Simulation summary

Task: estimate the DFT (r2SCAN) result for AgAu₂F₆Na₃ in C2/m, No. 12.
Answer: CBM effective mass 1.03 m_0